{"compound": "Sc3Zr2Co4Pd6Al5", "space_group": "I-4m2", "system": "double counting: fixed, bands: r2scan, kelvin: 600", "method": "r2SCAN+DMFT at 600 K with a fixed double counting", "proportion of states on the magnetic ions at the poorer edge of the DMFT band gap, defined as 0 if the gap is absent or set by a broad band [%]": 0.00}
{"compound": "RbSiNH4F14", "space_group": "I-4, #82", "method": "derived from DFT (r2SCAN)", "energy gap Eg of the r²SCAN calculation used as input to G₀W₀ [eV]": 4.38}
{"compound": "V2SbO6", "space_group": "P4_2/mnm, #136", "method": "r2SCANh", "theoretical direct band gap [eV]": 1.30, "crystal density [g/cm3]": 5.63, "formation energy ΔEcp relative to the most competing phases [meV atom⁻¹]": 0}
{"compound": "HfNbFe4", "space_group": "F-43m", "method": "r2SCAN", "enthalpy of formation [eV per atom]": -0.13}
{"compound": "InZr2SiN5", "space_group": "P2/c, #13", "method": "r2SCAN", "mean atomic volume [A^3/atom]": 12.5}
{"compound": "Ti3Mo", "space_group": "Pm-3n", "method": "r2SCAN", "crystal density [g/cm3]": 5.95, "formation energy ΔEcp relative to the most competing phases [meV atom⁻¹]": 193, "cohesive energy Ec [eV per atom]": 4.79, "density of states at the Fermi level [per eV per atom]": 1.51}
{"compound": "GeSb2Se5", "space_group": "P2/m, #10", "method": "r2SCAN+rVV10", "net spin moment [μB/atom]": 0.00}
{"compound": "Co-Ni-Zn-Ga compound Co2NiZnGa2", "space_group": "P-3m1, #164", "method": "r2SCAN", "maximum local magnetic moment [μ_B]": 1.05, "saturation magnetisation μ_0M_s [T]": 0.00, "magnitude of the spin polarisation P at the Fermi energy [%]": 0.00, "ferromagnetic stabilization energy relative to the lowest competing magnetic order [meV per magnetic atom]": -46}
{"compound": "gold chromium fluoride (AuCrF7)", "space_group": "P-1, #2", "method": "r2SCAN+U+rVV10", "mean atomic volume [A^3/atom]": 13.2}
{"compound": "lithium beryllium phosphide (LiBe4P3)", "space_group": "I4mm, #107", "method": "AFQMC on cohesion (with the RPA's size correction)", "auxiliary-field QMC cohesive energy E_coh [eV per atom]": 3.71, "fraction of the cohesive energy due to electron correlation [%]": 37}
{"compound": "L10 NiPt(110) surface", "space_group": "P4/mmm, #123", "method": "r2SCAN", "electron work function [eV]": 5.06}
{"compound": "AcMgAgSb2", "space_group": "P3m1", "method": "r2SCAN+rVV10", "enthalpy of formation [eV per atom]": -0.78}
{"compound": "Na2W4O13 (sodium tetratungstate)", "space_group": "C2/m, #12", "method": "r2SCAN", "net spin moment [μB/atom]": 0.00}
{"compound": "LiBe3O2(BO3)", "space_group": "P2_1, #4", "method": "r2SCAN", "modulus of elasticity in shear [GPa]": 109, "Young's modulus [GPa]": 265}
{"compound": "LaCoO3", "space_group": "P21/m", "method": "r2SCAN+U", "crystal density [g/cm3]": 7.09, "formation energy ΔEcp relative to the most competing phases [meV atom⁻¹]": -29, "experimental value": "LaCoO3 (perovskite, R-3c): density 7.3 g/cm³ (from unit-cell volume)"}
{"compound": "copper tungsten fluoride (CuWF8)", "space_group": "Pnma, #62", "method": "r2SCAN+rVV10", "enthalpy of formation [eV per atom]": -2.53}
{"compound": "platinum silicide (Pt4Si)", "space_group": "Ccce, #68", "method": "r2SCAN", "net spin moment [μB/atom]": 0.00}
{"compound": "lithium strontium molybdenum oxide (LiSr3MoO6)", "space_group": "C2/c, #15", "method": "HSE06", "theoretical direct band gap [eV]": 1.47}
{"compound": "LiBeSc5V2N8", "space_group": "P2/m, #10", "method": "r2SCAN", "crystal density [g/cm3]": 4.42, "formation energy ΔEcp relative to the most competing phases [meV atom⁻¹]": 79, "cohesive energy Ec [eV per atom]": 6.00}
{"compound": "Lu4Cu4Mn3FeSc4O20", "space_group": "Cm, #8", "method": "r2SCAN+U", "modulus of elasticity in shear [GPa]": 49, "Young's modulus [GPa]": 134}
{"compound": "chromium molybdenum telluride (Cr2Mo2Te5)", "space_group": "P-1, #2", "method": "r2SCAN+rVV10", "mean atomic volume [A^3/atom]": 24.4}
{"compound": "strontium molybdenum carbide (SrMoC)", "space_group": "P4/nmm, #129", "method": "r2SCAN", "crystal density [g/cm3]": 4.14, "formation energy ΔEcp relative to the most competing phases [meV atom⁻¹]": 247, "cohesive energy Ec [eV per atom]": 4.88}
{"compound": "lithium tantalum chloride (Li6Ta3Cl13)", "space_group": "Fm-3m, #225", "system": "(111) surface", "method": "r2SCAN", "surface energy per unit area [J m-2]": 0.15}
{"compound": "silver copper platinum sulfide (AgCuPtS2)", "space_group": "Cmc2_1, #36", "method": "r2SCAN+rVV10", "enthalpy of formation [eV per atom]": -0.23}